{"compound": "otherwise clean AlAs(110) surface", "system": "reaction In(CH3)2* → InCH3* + CH3(g) (desorption of a radical) at a surface As atom, 1.36 nm² cell", "method": "r2SCAN+rVV10", "remark": "not checked against measurements", "reaction energy for desorption [eV]": 2.13}
{"compound": "a-Ga-Zn-O (cation ratio Ga:Zn = 2:1)", "system": "Ga atom (neighbours O at 1.86, 1.87, 1.90 and 1.91 Å; nearest metal Ga at 2.87 Å; 2.28 Å from the defect) at an O vacancy (charge +2; the missing O was bonded to 2 Ga and 1 Zn; nearest metals Ga at 2.0 Å, Ga at 2.3 Å, Zn at 2.5 Å, Ga at 3.1 Å and Ga at 3.4 Å)", "method": "HSE06 on r2SCAN geometries", "remark": "such values missed their lab check; a learned potential made the glass; includes a lasting rearrangement of the glass", "C_Q(⁷¹Ga) [MHz]": -19.6, "quadrupole asymmetry parameter η": 0.60}